{"formula": "YPS", "sg": "Pnma", "xc": "r²SCAN", "atomic volume [Å3/atom]": 20}